{"compound": "orthorhombic HfV2N", "space_group": "Cmmm", "method": "SevenNet-l3i5 (machine-learned potential)", "remark": "doubtful: the cell is unstable against strain in DFT", "bulk modulus B0 [GPa]": 159}
{"compound": "orthorhombic Ta2WVS8", "space_group": "Imm2", "system": "pressurized to 0.5 GPa", "method": "r2SCAN+rVV10", "density of states N(E) averaged over approximately EF ± 0.4 eV [states/eV per atom]": 0.514}
{"compound": "silver (Ag)", "system": "biaxial ε∥ = +1.5%, (111) plane", "method": "LDA", "density of states N(E) averaged over approximately EF ± 0.2 eV [states/eV per atom]": 0.259, "Fermi velocity averaged over the Fermi surface [10⁵ m/s]": 14.38}
{"compound": "hexagonal Os2BC", "space_group": "P-6m2", "method": "SevenNet-l3i5 (machine-learned potential)", "second-order elastic constant C44 [GPa]": 88.45, "Voigt-Reuss-Hill Poisson ratio ν_VRH": 0.379, "aggregate compressional wave velocity VP [km/s]": 5.588, "vt (polycrystal) [km/s]": 2.470, "Debye temperature ΘD from the average sound velocity [K]": 380.4}
{"compound": "triclinic C18H18Cl2N2O2", "space_group": "P-1", "system": "biaxial ε∥ = -2%, (010) plane", "method": "r2SCAN+rVV10", "hole eff. mass (directional harmonic avg.) [m0]": 2.920, "strain energy Es [meV/atom]": 0.525, "mean in-plane stress σ∥ (positive = tensile) [GPa]": -0.495}
{"compound": "Ta2CrOs", "space_group": "P4/mmm", "method": "HSE06", "E_f [eV/atom]": -0.22}
{"compound": "trigonal Hf2SnS4Se2", "space_group": "P-3m1", "method": "SevenNet-0+D3(BJ) (machine-learned potential)", "E_f [eV/atom]": -1.26}
{"compound": "UCoGa", "space_group": "P-62m", "system": "+0.8% biaxial strain in the (0001) plane", "method": "TM", "density of states N(E) averaged over approximately EF ± 0.2 eV [states/eV per atom]": 1.089, "degree of spin polarisation around EF [%]": 33.80, "highest spin moment of any atom [μ_B]": 1.553}